First-principles data

With DFT-r2SCAN, we obtain for Al1 C2 Ta3 (P63/mmc) a resistivity ρ at 300 K of 26.0 μΩ·cm. Calculations on B2 Pr1 Ru3 (P6/mmm) with DFT-r2SCAN yield a resistivity ρ at 300 K of 35.0 μΩ·cm. Calculations on LaPd2Al2 (P4/nmm) with DFT-r2SCAN yield a resistivity ρ at 300 K of 54.0 μΩ·cm. Calculations on DyPdGa (Pnma) with DFT-r2SCAN yield a resistivity ρ at 300 K of 44.0 μΩ·cm.